Computed values

With GGA-PBEsol, we obtain for a two-dimensional crystal of NiO a net magnetic moment μ of 0.53 μB per atom.
With PET-OMat-S (machine-learned potential), we obtain for rhombohedral Y2Sc4GaN7 (R3m, no. 160) a bulk elastic modulus of 180 GPa.